With HSE06-D3(BJ)//r2SCAN+rVV10, we obtain for the reaction N (adatom) + As (top layer) → N (top layer) + As (adatom) (incorporation of an adatom) on clean AlAs(110) (1.36 nm² cell) (remark: not checked against measurements; includes a rearrangement of the surface) an E_inc (negative = favorable) of -1.41 eV.
With HSE06 ΔSCF on r2SCAN+rVV10 geometries, we obtain for an F atom (in C5HF6O2; bonded to C, and to Hf of the surface) of reacted hexafluoroacetylacetone (enol) (split into C5HF6O2 (on Hf) and H (on O)) on clean (-111)-oriented monoclinic HfO2 surface (adsorption density 0.76 nm⁻²) (remark: not checked against measurements; other products may be lower) a core-level F 1s binding-energy shift relative to F bonded to C in gaseous Hhfac, a mean over 3 such atoms of -0.81 eV.
Calculations on the surface reaction CH3CH(CH3)OH_ads → CH3C(CH3)OH_ads + H_ads on Mo(110) with 3.6 × 10¹⁴ cm⁻² of preadsorbed PF3 (periodic surface cell of 1.12 square nanometres) with harmonic transition-state theory on optB88-vdW//rev-vdW-DF2 (remark: the same calculation in rev-vdW-DF2 missed its lab check on clean surfaces' barriers; any barrier to entering the layer is left out; may be too fast, as any rise to the separated fragments isn't counted) yield a log10 γ (reaction probability per gas-phase collision with the surface, no blocking by the layer, 300 °C) of -0.6.
Calculations on Al substituting for Si at the (114)[1-10] symmetric tilt grain boundary in C11b MoSi2 (one solute atom per 0.81 nm²) with RPBE (remark: not checked against measurements; the fracture surfaces are metastable) yield a ΔW_sep per solute atom (Rice-Wang), as-cleaved solute site, negative for embrittlement of 0.21 eV.
With HSE06 ΔSCF on r2SCAN+rVV10 geometries, we obtain for a C atom (in CHO2; bonded to H and 2 O) of reacted HCOOH (split into CHO2 (on Sn) and H (on O)) on bare rutile SnO2(110) (coverage 0.78 per nm²) (remark: its lab check passed, but had no case like this; other products may be lower; less sure, as electrons probably drifted into a level that the hole pulls down) a C 1s core ionization energy (relative to the vacuum level of the surface with no adsorbate, calibrated using one experimental peak) of 295.69 eV.
Calculations on a free-standing (101) film of 5 cation layers cut from tetragonal (P42/nmc) ZrO2 (indexed on a 3.6 × 3.6 × 5.2 Å cell, with 4 × (O replaced by NH) on each face per 45 Å² cell) with r2SCAN+rVV10 (remark: not checked against measurements; sensitive to the arrangement of H) yield a cation Bader charge averaged over cation layer 1 (layer 1 at the face with the higher vacuum level) of 2.56 e, a cation Bader charge averaged over cation layer 2 (layer 1 at the face with the higher vacuum level) of 2.64 e, a cation Bader charge averaged over cation layer 3 (layer 1 at the face with the higher vacuum level) of 2.68 e, a cation Bader charge averaged over cation layer 4 (layer 1 at the face with the higher vacuum level) of 2.64 e and a cation Bader charge averaged over cation layer 5 (layer 1 at the face with the higher vacuum level) of 2.56 e.
Calculations on the reaction O-HfCl3* + H2O → O-HfCl2(OH)* + HCl (co-reactant's ligand exchange; following O-H* + HfCl4 → O-HfCl3* + HCl; the grafted Hf is bonded to one O and one OH of the surface) on amorphous InGaZnO4 surface bearing 6.9 OH groups per nm² (1.16 nm² simulation cell) with transition-state theory on ωB97M-V//r2SCAN+rVV10 (remark: r2SCAN+rVV10 missed its lab check on barriers; a higher saddle may lie on the way; one patch of a glass that a learned potential made; other bonds change too; the products lie above the transition state; the reference surface relaxed to a lower form; the saddle may be that of another motion) yield a log10 of the rate in s⁻¹ per unoccupied site for gas-phase reactant at 1 Torr crossing the barrier at 400 °C of 3.8, a log10 of the surface reaction rate constant in s⁻¹, starting from the adsorbed state, at 100 °C of -2.4, a log10 of the surface reaction rate constant in s⁻¹, starting from the adsorbed state, at 200 °C of 1.1, a log10 of the surface reaction rate constant in s⁻¹, starting from the adsorbed state, at 300 °C of 3.3 and a log10 of the surface reaction rate constant in s⁻¹, starting from the adsorbed state, at 400 °C of 4.9.
With r2SCAN+rVV10, we obtain for the reaction B-N + CH3OH → B-OCH3 + H-N of one molecule with one B-N bond in amorphous SiBCN with 8% H (modelled as Si28B24N54C8H10) (at one 1.46 Å bond picked for a low transition state, with the attacked B bonded to 2 N and 1 C, and the leaving N to 1 B and 2 Si at angles of 109° and 114° to the bond) (remark: the glass is a bond-switching model; this glass's gap and easiest reactions may be those of defects) a calculated Γ-point band gap of the cell before the molecule is introduced of 2.67 eV and a calculated band gap Eg of the simulation cell (Γ point, pre-reactive complex) of 2.98 eV.
With r2SCAN+rVV10, we obtain for vacancy-compensated Be-doped ZrO2 in the antipolar Pbca structure, 3.12% Be on cation sites, 1.56% V_O on O sites (Zr31BeO63 SQS supercell, one configuration, matched to the polar phase's (111) plane at +2% biaxial strain, own lowest-energy orientation) (remark: not checked against measurements) a total energy relative to the ferroelectric orthorhombic (Pca2_1) film of 15.3 meV per formula unit.
Calculations on the reaction Si2H6* → 2 SiH3* on Co/Si-terminated CoSi(100) precovered with 1.3 iPr-amd per nm² (1.56 nm² cell, iPr-amd: N,N'-diisopropylacetamidinate) with r2SCAN+rVV10//rev-vdW-DF2 (remark: the same calculation in rev-vdW-DF2 missed its lab check on clean surfaces' barriers; the barrier may be too high, as the path starts above the reactants' lowest state; the slab's lower magnetic state isn't used; the clean surface's cell may differ in width) yield a ΔETS relative to the clean surface (gas-phase reference for both) of 0.74 eV.
With HSE06-D3(BJ)//r2SCAN+rVV10 with a CCSD(T) cluster correction, we obtain for the etch step (*CH2)2(*O)SiF + H2O(g) → (*CH2)2SiF(OH) + *OH (H2O breaking the Si-O back bond; CH2 in place of two of the site's O neighbours) on α-cristobalite SiO2(101) surface with 4.9 single silanols/nm² (lateral cell size: 1.63 nm²) (remark: not checked against measurements) a pre-reaction adsorption energy (negative = favorable) of -0.65 eV and a reaction energy from separated reactants to product of 0.42 eV.
With HISS, we obtain for interstitial H near the interface of Si3N4 on the polar faces of GaN (3.7 Å into the GaN from interface 1, the Ga face, (0001), of GaN against Si3N4, bonded to 1 N at charge +1, bonded to 2 Ga at charge -1) (remark: one site in one model; the H stays a proton, with its electrons on the stack's own atoms; its depth differs with its charge; the same calculation in HSE06 missed its lab check) an effective correlation energy U_eff at charge state 0 of -0.88 eV.
Calculations on the Ti_Si–C_Si complex in β-trisilicon tetranitride (charge -3, spin 1/2, about C1 symmetry, nucleus: Si with 4 N at 1.67 to 1.76 Å, 3.03 Å from the atom with the most spin) with DD-PBE0 on HSE06 geometries yield a Voronoi atomic spin population ρ of 0.004 electrons.
Calculations on AsH3 on clean Si0.5Ge0.5(100)-p(2×2) with buckled dimers (intact molecule, surface coverage 0.82 nm^-2) with r2SCAN+rVV10 (remark: one random arrangement of the alloy; at best metastable, as a reacted form is lower in r2SCAN+rVV10) yield a net QTAIM charge of the adsorbate of 0.06 e and an E_vac(after adsorption) − E_vac(before adsorption) of -0.69 eV.
Calculations on Cl at an interstitial site in amorphous In-Ga oxide (In:Ga = 2:1 at. ratio) with HSE06 (relaxed in HSE06) (remark: a learned potential made the glass; not checked against measurements; a lower hop is often missed; one hop doesn't show how mobile it is; the sites that gave a value needn't be typical) yield a σ over sites of the minimum single-hop migration barrier, Cl at q = -1 of 0.36 eV.
With LAK on r2SCAN geometries, we obtain for an H atom (neighbours In at 1.87 Å (which has 4 O), In at 2.03 Å (5 O); nearest O at 2.46 and 2.52 Å) at interstitial H (charge -1; as H on metal; nearest metals In at 1.9 Å, In at 2.0 Å, Ga at 2.7 Å, In at 3.2 Å and In at 3.2 Å) in amorphous In-Ga oxide (In:Ga = 3:1) (remark: such values missed their lab check, which had only other elements; a learned potential made the glass; usually not the lowest form at this charge; includes a lasting rearrangement of the glass) a ²H QCC (C_Q) of 0.041 MHz and an EFG tensor asymmetry of 0.53.
With r2SCAN, we obtain for oxygen interstitial close to the amorphous HfO2/amorphous Al2O3 interface (in amorphous Al2O3, 1.9 Å from interface 1, coordinated by 1 Al and 2 Hf in charge state +2 and by 2 Al and 1 Hf in charge state -2) (remark: one site in one model; the glass itself may hold the carrier; the defect moves or rebonds away from this site; not converged with the cell's size; its depth differs with its charge; the same calculation in HSE06 missed its lab check) a (+2/0) charge transition level above the a-HfO2 VBM of 0.03 eV.
With PBEsol, we obtain for the band of the B-B stretch of BH2 bonded to B (mixed with the skeletal bend at Si bonded to B and three Si; one mode per cell) at the reacting site after the step Si-H* + B2H6 → Si-B2H5* + H2 on Si(100)-(2×1), with one H on each dimer atom (1.2 nm² cell) (remark: the product may have lower forms) an average bond length for the stretching mode of 1.751 Å.
With rev-vdW-DF2, we obtain for the reaction HCOOH* → HCOO* + H* on Ir(111) precovered with 2.5 Me-amd per nm² (1.61 nm² cell, Me-amd: N,N'-dimethylacetamidinate) (remark: the barrier may be too high, as the path starts above the reactants' lowest state) a TS O···H distance (bond cleavage) of 1.26 Å, a ν_imag of the transition state (magnitude, slab frozen) of 923 cm-1, a total net Bader charge of the adsorbed species in the TS geometry of -0.24 e and a ZPE(TS) − ZPE(reactant state) of -0.15 eV.
With PBE0-D3(BJ) on r2SCAN+rVV10 geometries, we obtain for the reaction Si-O + CH3OH → Si-OCH3 + H-O of one molecule with one Si-O bond in amorphous phase of Si2N2O (a single typical 1.61 Å bond between the attacked Si (bound to 3 O, 1 N) and the leaving O (bound to 2 Si, bond angle 114°)) (remark: not checked against measurements; a learned potential made the glass) an initial-state energy (molecule next to the bond) referenced to the free gas and the bare glass of 1.29 eV.
Calculations on RuCp2 adsorbed on Ru(10-15) precovered with 8.9 CO per nm² (periodic surface cell of 1.69 square nanometres) with RPBE//rev-vdW-DF2 (remark: the same calculation in rev-vdW-DF2 missed its lab check on clean surfaces; an adsorbate's ring lies on the surface, and has nearly left its metal) yield an E_ads (negative if bound) of 2.85 eV.
With rev-vdW-DF2, we obtain for the reaction TiO(CH3CH(CH3)O)3* → TiO(CH3CH(CH3)O)2* + CH3CH(CH3)O* on N/Ti-terminated TiN(100) (remark: this method puts whole depositions too far uphill) a reaction energy relative to isolated adsorbed species, without coadsorbate interactions of 0.92 eV.
With RPBE, we obtain for Ag-segregated Mo(110)/3C-SiC(111) coincidence interface, Si-terminated (one solute atom per 0.84 nm², with SiC strained 2.3% and 0.2% to fit a 6:5 surface-cell match at 19.5° rotation) (remark: not checked against measurements; an idealized interface, with no sites tried inside the SiC) an impurity segregation energy from substitutional solution in bulk molybdenum, energetically most favourable site (negative if bound) of -0.81 eV.
With binary-encounter-Bethe (BEB) theory on G0W0 levels//ωB97X-D3(BJ), we obtain for gaseous CH2SH (name: sulfanylmethyl radical) (remark: not checked against measurements) a rate coefficient for ionization by electron impact (Maxwell–Boltzmann distribution, k_BT_e = 2 eV) of 3.8e-16 m³/s, a rate coefficient for ionization by electron impact (Maxwell–Boltzmann distribution, k_BT_e = 3 eV) of 2.3e-15 m³/s, a rate coefficient for ionization by electron impact (Maxwell–Boltzmann distribution, k_BT_e = 5 eV) of 1.2e-14 m³/s and a rate coefficient for ionization by electron impact (Maxwell–Boltzmann distribution, k_BT_e = 10 eV) of 5.7e-14 m³/s.